First-principles data

## Ga2SnO4 (Ama2)
r²SCAN results
D_calc: 5.13 g cm⁻³
energy relative to competing phases: 69 meV/atom
atomisation energy per atom: 4.72 eV per atom

## Th2OsSi3 (Imm2)
r²SCAN+rVV10 results
D_calc: 9.95 g cm⁻³
energy relative to competing phases: 59 meV/atom
atomisation energy per atom: 6.70 eV per atom
density of states at the Fermi energy: 0.47 per eV per atom